Calculations on the Ti-Mn-In compound Ti₇Mn₈In (Pm3̄m, cubic) with r²SCAN yield a magnetic moment of 0.8 μB per atom.

With r²SCAN+U, we obtain for Ba4Ni2ScRuO12 (R3m) a largest atomic magnetic moment of 1.44 Bohr magnetons, a magnetic polarization J of 0.00 T and a magnetic energy difference ΔE = E_other − EFM (lowest-energy other order) of -12 meV per magnetic atom.